Pd₅TiSb (P4/mmm, tetragonal), neutral Pd-on-Sb antisite, supercell size: 28 atoms | HSE06 hybrid DFT | average DOS within approximately ±0.4 eV of the Fermi level: 0.169 states/eV per atom
Mg5Si3 (Fmmm), Al substituting for Si (5-fold site), 1 in 12 | HISS | average DOS within approximately ±0.4 eV of the Fermi level: 0.240 states/eV per atom
Al₂GaN₂As (P3m1, trigonal) | BEEF-vdW | average DOS within approximately ±0.4 eV of the Fermi level: 0.121 states/eV per atom
ZrHfCSb (P3̄m1, trigonal), neutral C self-interstitial, supercell size: 32 atoms | r2SCAN meta-GGA | average DOS within approximately ±0.4 eV of the Fermi level: 0.422 states/eV per atom
La3Co7Ga2 (C2/m), Si substituting for Ga, 1 in 6 | r2SCAN meta-GGA | average DOS within approximately ±0.4 eV of the Fermi level: 0.817 states/eV per atom | spin polarisation in the vicinity of the Fermi level: -46.19 % | total spin magnetic moment of the cell: 20.03 μB | largest local spin magnetic moment μ_spin: 1.671 μB
Si7C (Cm), P substituting for C (site 2 of 2), 1 in 4 | DFT-LDA | average DOS within approximately ±0.4 eV of the Fermi level: 0.119 states/eV per atom
In₆Ti₅ (Immm, orthorhombic) | HSE06 hybrid DFT | average DOS within approximately ±0.4 eV of the Fermi level: 0.489 states/eV per atom
CaAuZn2Ge (I4mm) | HSE06 hybrid DFT | average DOS within approximately ±0.4 eV of the Fermi level: 0.270 states/eV per atom
TiHfSe₄ (P2/m, monoclinic), Ta dopant on a Ti site, substituted fraction x = 1/4 | r2SCAN+D3(BJ) | average DOS within approximately ±0.4 eV of the Fermi level: 0.327 states/eV per atom
Ga₄Cu₅Mg₂ (Fmmm, orthorhombic), neutral Cu monovacancy (site 3 of 3), supercell size: 33 atoms | r2SCAN meta-GGA | average DOS within approximately ±0.4 eV of the Fermi level: 0.267 states/eV per atom
Ti3NbGe5Si3 (P2), neutral Ti vacancy (next to 5 Ge, 2 Nb, 5 Si and 2 Ti), 36-atom cell | HSE06 hybrid DFT | average DOS within approximately ±0.4 eV of the Fermi level: 0.314 states/eV per atom
Y6As5S (C2/m), neutral Y vacancy (site 1 of 2), 36-atom cell | GGA-PBEsol | average DOS within approximately ±0.4 eV of the Fermi level: 0.194 states/eV per atom
ReNbS₄ (P1̄, triclinic), Ta dopant on a Nb site, substituted fraction x = 1/6 | rev-vdW-DF2 (remark: doubtful: the cells may differ in a second way, such as a distortion that only some of them made, so their differences needn't come from the stated change) | average DOS within approximately ±0.4 eV of the Fermi level: 0.343 states/eV per atom
InAlPt₃Pd₃ (C2/m, monoclinic) | DFT-LDA | average DOS within approximately ±0.4 eV of the Fermi level: 0.746 states/eV per atom
Ir₂Hf₂La (I4/mmm, tetragonal) | TASK | average DOS within approximately ±0.4 eV of the Fermi level: 0.747 states/eV per atom
PtRhCa₆ (Amm2, orthorhombic), neutral Ca monovacancy (site 2 of 4), supercell size: 24 atoms | HSE06 hybrid DFT | average DOS within approximately ±0.4 eV of the Fermi level: 0.473 states/eV per atom
AlB2-type chromium diboride (P6/mmm, hexagonal), P dopant on a B site, 25% P doping | GGA-PBEsol | average DOS within approximately ±0.4 eV of the Fermi level: 0.716 states/eV per atom | spin polarisation in the vicinity of the Fermi level: -0.07 % | total spin magnetic moment of the cell: 0.234 μB | largest local spin magnetic moment μ_spin: 0.116 μB
Nb₃TiS₆ (P6₃22, hexagonal), vanadium dopant on a Ti site, substituted fraction x = 1/4 | r2SCAN meta-GGA | average DOS within approximately ±0.4 eV of the Fermi level: 0.252 states/eV per atom | spin polarisation in the vicinity of the Fermi level: 80.38 % | total spin magnetic moment of the cell: 5.072 μB | largest local spin magnetic moment μ_spin: 1.898 μB
Al₂PdPt₂MnTi₂ (P4̄m2, tetragonal), neutral Pt monovacancy (next to 4 Al, 4 Pd and 4 Ti), supercell size: 32 atoms | GGA-PBEsol | average DOS within approximately ±0.4 eV of the Fermi level: 0.506 states/eV per atom
Cu₂MgSrSi₂ (P3̄m1, trigonal) | DFT-LDA | average DOS within approximately ±0.4 eV of the Fermi level: 0.387 states/eV per atom
Al₅Ag (P3̄m1, trigonal), Pb dopant on an Al site (site 1 of 3), substituted fraction x = 1/20 | HSE06 hybrid DFT | average DOS within approximately ±0.4 eV of the Fermi level: 0.336 states/eV per atom
Pt₃Ti₄ZrSi₈ (Pm, monoclinic) | GGA-PBEsol | average DOS within approximately ±0.4 eV of the Fermi level: 0.539 states/eV per atom
ZrMoCN (P3), Sn substituting for Zr (3-fold site), 1 in 9 | TM | average DOS within approximately ±0.4 eV of the Fermi level: 0.409 states/eV per atom
Au12Ge (Im-3), Pd substituting for Au, 1 in 24 | GGA-PBEsol (remark: doubtful) | average DOS within approximately ±0.4 eV of the Fermi level: 0.358 states/eV per atom